Calculated properties

Task: estimate the optB88-vdW result for titanium nitride ((001) plane strained biaxially by +1.5%).
Answer: average DOS within approximately ±0.2 eV of the Fermi level 0.452 states/eV per atom, mean Fermi velocity ⟨v_F⟩ 6.621 10⁵ m/s, energy relative to the unstrained structure 8.180 meV atom⁻¹ and average in-plane stress (tensile positive) 8.943 GPa

Task: estimate the LDA (VWN) result for Ta2CrC3 (P-3m1).
Answer: average DOS within approximately ±0.2 eV of the Fermi level 0.501 states/eV per atom, spin polarisation near the Fermi level 34.15 % and highest spin moment of any atom 1.412 Bohr magnetons

Task: estimate the rev-vdW-DF2 result for WReS4 (P-6m2).
Answer: average DOS within approximately ±0.2 eV of the Fermi level 0.545 states/eV per atom, spin polarisation near the Fermi level 15.16 % and highest spin moment of any atom 0.398 Bohr magnetons

Q: What does revPBE give for Ti2CoCu (P4/mmm)?
A: The average DOS within approximately ±0.2 eV of the Fermi level is 1.141 states/eV per atom and the mean Fermi velocity ⟨v_F⟩ is 2.714 10⁵ m/s.